Simulation summary

formula; symmetry; case; functional; result; expt.
NaAgCdS2; P3m1; -; PET-OMAD-S (machine-learned potential); "elastic modulus C44 9.87 GPa; highest zone-center phonon frequency of the computed cell 239.1 cm^-1; Voigt-Reuss-Hill Poisson ratio ν_VRH 0.325; polycrystalline P-wave velocity 3.435 km/s; transverse wave speed c_T in a polycrystalline solid 1.747 km/s; Debye temperature from elastic constants 210.8 K"; -
Sc2TaNbN4; R3m, no. 160; (1,1) superlattice; PET-MAD-S 1.6 (machine-learned potential); "elastic modulus C44 166.5 GPa; Voigt-Reuss-Hill Poisson ratio ν_VRH 0.207; polycrystalline P-wave velocity 7.937 km/s; transverse wave speed c_T in a polycrystalline solid 4.824 km/s; Debye temperature from elastic constants 714.9 K"; -
MgTaPt2; P4/mmm; -; MACE-MPA-0 (machine-learned potential); "elastic modulus C44 100.5 GPa; Voigt-Reuss-Hill Poisson ratio ν_VRH 0.290; polycrystalline P-wave velocity 4.042 km/s; transverse wave speed c_T in a polycrystalline solid 2.196 km/s; Debye temperature from elastic constants 288.6 K"; -
MgAs2; I4122; -; hybrid DFT (HSE06); "elastic modulus C44 27.05 GPa; Voigt-Reuss-Hill Poisson ratio ν_VRH 0.292"; -
NbS2H; R3m, no. 160; -; SevenNet-0+D3(BJ) (machine-learned potential); "elastic modulus C44 5.18 GPa; Voigt-Reuss-Hill Poisson ratio ν_VRH 0.394"; -
NbSe2H; R3m; -; HSE06+D3(BJ); "elastic modulus C44 26.64 GPa; highest zone-center phonon frequency of the computed cell 1358 cm^-1; Voigt-Reuss-Hill Poisson ratio ν_VRH 0.212"; -
Fe3Pd4Ni; I4/mmm; -; EAM (force field); "elastic modulus C44 84.11 GPa; Voigt-Reuss-Hill Poisson ratio ν_VRH 0.363; polycrystalline P-wave velocity 4.871 km/s; transverse wave speed c_T in a polycrystalline solid 2.260 km/s; Debye temperature from elastic constants 319.8 K"; -
Ti2AlO; P63/mmc, no. 194; -; SevenNet-0 (machine-learned potential); "elastic modulus C44 58.47 GPa; Voigt-Reuss-Hill Poisson ratio ν_VRH 0.360; polycrystalline P-wave velocity 6.627 km/s; transverse wave speed c_T in a polycrystalline solid 3.099 km/s; Debye temperature from elastic constants 440.8 K"; -
BaPtInGe2; I4mm; -; PET-MAD-S 1.6 (machine-learned potential); "elastic modulus C44 37.47 GPa; highest zone-center phonon frequency of the computed cell 189.2 cm^-1; Voigt-Reuss-Hill Poisson ratio ν_VRH 0.307; polycrystalline P-wave velocity 3.807 km/s; transverse wave speed c_T in a polycrystalline solid 2.009 km/s; Debye temperature from elastic constants 233.6 K"; -
LaCo2BC; I4mm, no. 107; -; SevenNet-l3i5 (machine-learned potential); "elastic modulus C44 27.51 GPa; highest zone-center phonon frequency of the computed cell 532.7 cm^-1; Voigt-Reuss-Hill Poisson ratio ν_VRH 0.334; polycrystalline P-wave velocity 5.380 km/s; transverse wave speed c_T in a polycrystalline solid 2.684 km/s; Debye temperature from elastic constants 381.7 K"; -
Mo2CoPt; I4/mmm, no. 139; -; PET-OMat-S (machine-learned potential); "elastic modulus C44 152.2 GPa; highest zone-center phonon frequency of the computed cell 227.8 cm^-1; Voigt-Reuss-Hill Poisson ratio ν_VRH 0.304"; -
Ti4CrMoCo2; P4/mmm, no. 123; (1,1) superlattice; MACE-MPA-0 (machine-learned potential); "elastic modulus C44 44.15 GPa; Voigt-Reuss-Hill Poisson ratio ν_VRH 0.357; polycrystalline P-wave velocity 5.854 km/s; transverse wave speed c_T in a polycrystalline solid 2.763 km/s; Debye temperature from elastic constants 384.1 K"; -
FePdNi2; P4/mmm; -; MACE-MPA-0 (machine-learned potential); "elastic modulus C44 123.5 GPa; Voigt-Reuss-Hill Poisson ratio ν_VRH 0.291; polycrystalline P-wave velocity 5.741 km/s; transverse wave speed c_T in a polycrystalline solid 3.117 km/s; Debye temperature from elastic constants 446.4 K"; -
Zr2PtCo3Ge4; P-4m2; -; MACE-MPA-0 (machine-learned potential); "elastic modulus C44 58.47 GPa; highest zone-center phonon frequency of the computed cell 330.7 cm^-1; Voigt-Reuss-Hill Poisson ratio ν_VRH 0.383; polycrystalline P-wave velocity 5.029 km/s; transverse wave speed c_T in a polycrystalline solid 2.188 km/s; Debye temperature from elastic constants 295.8 K"; -
FrKAgAuTe2; P-3m1, no. 164; (2,2) superlattice; DFT (r2SCAN); "elastic modulus C44 11.89 GPa; Voigt-Reuss-Hill Poisson ratio ν_VRH 0.266; polycrystalline P-wave velocity 2.756 km/s; transverse wave speed c_T in a polycrystalline solid 1.555 km/s; Debye temperature from elastic constants 157.5 K"; -
hexagonal gallium(III) phosphide; -; -; MACE-MPA-0+D3(BJ) (machine-learned potential); "elastic modulus C44 33.54 GPa; Voigt-Reuss-Hill Poisson ratio ν_VRH 0.294; empirically estimated Vickers hardness 6.129 GPa; polycrystalline P-wave velocity 5.819 km/s; transverse wave speed c_T in a polycrystalline solid 3.143 km/s; Debye temperature from elastic constants 382.5 K"; "GaP (F-43m): Poisson's ratio = 0.31 (single crystal), Knoop hardness = 950 kgf/mm² (25 g load, orientation-dependent), longitudinal speed of sound = 6.32 km/s (298 K), transverse speed of sound = 3.75 km/s; GaP (cubic, F-43m): Debye temperature = 460 K"
LaScAg2Cd2P4; P3m1; 1 + 1 superlattice; PET-OMat-S (machine-learned potential); "elastic modulus C44 31.24 GPa; Voigt-Reuss-Hill Poisson ratio ν_VRH 0.293; polycrystalline P-wave velocity 4.570 km/s; transverse wave speed c_T in a polycrystalline solid 2.471 km/s; Debye temperature from elastic constants 297.0 K"; -
Mn2FeIr2CoAl2; P-4m2, no. 115; -; PET-OMat-S (machine-learned potential); "elastic modulus C44 133.4 GPa; highest zone-center phonon frequency of the computed cell 352.5 cm^-1; Voigt-Reuss-Hill Poisson ratio ν_VRH 0.293; polycrystalline P-wave velocity 5.475 km/s; transverse wave speed c_T in a polycrystalline solid 2.963 km/s; Debye temperature from elastic constants 421.5 K"; -
Y3ZrIr4; P4/mmm; -; PET-OMAD-S (machine-learned potential); "elastic modulus C44 60.23 GPa; highest zone-center phonon frequency of the computed cell 228.6 cm^-1; Voigt-Reuss-Hill Poisson ratio ν_VRH 0.358; polycrystalline P-wave velocity 4.073 km/s; transverse wave speed c_T in a polycrystalline solid 1.915 km/s; Debye temperature from elastic constants 241.0 K"; -
HfTiRhAu3; P4mm, no. 99; (1,1) superlattice; PET-OMat-S (machine-learned potential); "elastic modulus C44 71.24 GPa; highest zone-center phonon frequency of the computed cell 208.8 cm^-1; Voigt-Reuss-Hill Poisson ratio ν_VRH 0.384"; -
Mg2Y3Zn; P-3m1; -; SevenNet-l3i5 (machine-learned potential); "elastic modulus C44 16.74 GPa; highest zone-center phonon frequency of the computed cell 197.4 cm^-1; Voigt-Reuss-Hill Poisson ratio ν_VRH 0.319; polycrystalline P-wave velocity 4.147 km/s; transverse wave speed c_T in a polycrystalline solid 2.139 km/s; Debye temperature from elastic constants 241.6 K"; -
Ga2Se2S; I41md, no. 109; -; SevenNet-0 (machine-learned potential); "elastic modulus C44 12.91 GPa; highest zone-center phonon frequency of the computed cell 336.8 cm^-1; Voigt-Reuss-Hill Poisson ratio ν_VRH 0.297; polycrystalline P-wave velocity 3.100 km/s; transverse wave speed c_T in a polycrystalline solid 1.666 km/s; Debye temperature from elastic constants 180.9 K"; -
bismuth selenide chloride; P63mc, no. 186; -; r2SCAN+D3(BJ); "elastic modulus C44 9.76 GPa; Voigt-Reuss-Hill Poisson ratio ν_VRH 0.269"; -
Fe3AlGe2; P4/mmm; -; PET-OMat-S (machine-learned potential); "elastic modulus C44 61.32 GPa; highest zone-center phonon frequency of the computed cell 350.5 cm^-1; Voigt-Reuss-Hill Poisson ratio ν_VRH 0.308; polycrystalline P-wave velocity 5.949 km/s; transverse wave speed c_T in a polycrystalline solid 3.131 km/s; Debye temperature from elastic constants 456.9 K"; -
Sc2HfTl; P4/mmm, no. 123; -; PET-OMat-S (machine-learned potential); "elastic modulus C44 57.58 GPa; highest zone-center phonon frequency of the computed cell 195.9 cm^-1; Voigt-Reuss-Hill Poisson ratio ν_VRH 0.247; polycrystalline P-wave velocity 3.760 km/s; transverse wave speed c_T in a polycrystalline solid 2.180 km/s; Debye temperature from elastic constants 252.1 K"; -